Computed values

Mn(MeCp)(CO)3 adsorbed on α-cristobalite SiO2(101) with 4.9 single silanols per nm², coverage 0.61 per nm², intact
functional: r2SCAN+rVV10
closest H···O hydrogen-bonding contact, surface O-H as donor: 1.99 Å
largest adsorption-induced change in Mn-C bond length: -0.016 Å